{"formula": "4H-SiC", "case": "P_C-O_i pair, polytype 4H, quasicubic (k) site of the C sublattice, defect charge 0, total spin 1/2, local symmetry ≈ C1", "xc": "r2SCAN on HSE06 geometries", "remark": "this charge is never the stable one; probably depends on the cell's size; sensitive to the k-mesh", "net spin on all the C atoms [electrons]": 0.28, "net spin on all the O atoms [electrons]": 0.02, "net spin on all the P atoms [electrons]": 0.06, "net spin on all the Si atoms [electrons]": 0.65}